We ran G0W0@ωB97X-D3(BJ)//ωB97X-D3(BJ) on gaseous SH(OMe) (name: hydrido(methoxo)sulfur) and found that its binding energy of occupied level 7, counted from the highest, with levels of like energy grouped is 17.1 eV.

We ran G0W0@ωB97X-D3(BJ)//ωB97X-D3(BJ) on gaseous NiCp(allyl) (name: (allyl)(cyclopentadienyl)nickel) (remark: not checked against measurements) and found that its binding energy of occupied level 7, counted from the highest, with levels of like energy grouped is 11.2 eV, its binding energy of occupied level 8, counted from the highest, with levels of like energy grouped is 12.9 eV, its binding energy of occupied level 9, counted from the highest, with levels of like energy grouped is 13.2 eV, its binding energy of occupied level 10, counted from the highest, with levels of like energy grouped is 13.6 eV, its binding energy of occupied level 11, counted from the highest, with levels of like energy grouped is 13.7 eV and its binding energy of occupied level 12, counted from the highest, with levels of like energy grouped is 14.6 eV.

When gaseous Mo(C6H6) (name: (benzene)molybdenum) is calculated with G0W0@ωB97X-D3(BJ)//ωB97X-D3(BJ) (remark: not checked against measurements), the binding energy of occupied level 7, counted from the highest, with levels of like energy grouped is 14.4 eV, the binding energy of occupied level 8, counted from the highest, with levels of like energy grouped is 15.5 eV, the binding energy of occupied level 9, counted from the highest, with levels of like energy grouped is 16.9 eV, the binding energy of occupied level 10, counted from the highest, with levels of like energy grouped is 19.2 eV, the binding energy of occupied level 11, counted from the highest, with levels of like energy grouped is 23.1 eV and the binding energy of occupied level 12, counted from the highest, with levels of like energy grouped is 25.6 eV.

When gaseous Nb(O)H2 (name: dihydridooxoniobium) is calculated with G0W0@ωB97X-D3(BJ)//ωB97X-D3(BJ) (remark: not checked against measurements), the binding energy of occupied level 7, counted from the highest, with levels of like energy grouped is 27.4 eV.

We ran G0W0@ωB97X-D3(BJ)//ωB97X-D3(BJ) on gaseous GeMe2Cl2 (name: dichlorodimethylgermane) and found that its binding energy of occupied level 7, counted from the highest, with levels of like energy grouped is 15.3 eV and its binding energy of occupied level 8, counted from the highest, with levels of like energy grouped is 17.3 eV.

When gaseous S(OH) (name: hydroxosulfur) is calculated with G0W0@ωB97X-D3(BJ)//ωB97X-D3(BJ) (remark: not checked against measurements), the binding energy of occupied level 7, counted from the highest, with levels of like energy grouped is 17.5 eV, the binding energy of occupied level 8, counted from the highest, with levels of like energy grouped is 18.0 eV, the binding energy of occupied level 9, counted from the highest, with levels of like energy grouped is 22.1 eV, the binding energy of occupied level 10, counted from the highest, with levels of like energy grouped is 22.9 eV and the binding energy of occupied level 11, counted from the highest, with levels of like energy grouped is 33.4 eV.

We ran G0W0@ωB97X-D3(BJ)//ωB97X-D3(BJ) on gaseous AsOCl (name: chlorooxoarsenic) (remark: not checked against measurements) and found that its binding energy of occupied level 7, counted from the highest, with levels of like energy grouped is 25.5 eV and its binding energy of occupied level 8, counted from the highest, with levels of like energy grouped is 30.1 eV.

When gaseous SH(NEt2) (name: (diethylamido)hydridosulfur) is calculated with G0W0@ωB97X-D3(BJ)//ωB97X-D3(BJ), the binding energy of occupied level 7, counted from the highest, with levels of like energy grouped is 13.6 eV, the binding energy of occupied level 8, counted from the highest, with levels of like energy grouped is 14.4 eV, the binding energy of occupied level 9, counted from the highest, with levels of like energy grouped is 15.4 eV, the binding energy of occupied level 10, counted from the highest, with levels of like energy grouped is 15.4 eV, the binding energy of occupied level 11, counted from the highest, with levels of like energy grouped is 16.3 eV and the binding energy of occupied level 12, counted from the highest, with levels of like energy grouped is 16.4 eV.